Calculated properties

TeEt2 adsorbed on α-cristobalite SiO2(101) with 4.9 single silanols per nm² (molecularly adsorbed at 0.61 per nm²) was studied in HSE06-D3//r2SCAN+rVV10 (remark: the same calculation in r2SCAN+rVV10 missed its lab check), where its adsorption energy (negative if bound) equals -0.82 eV.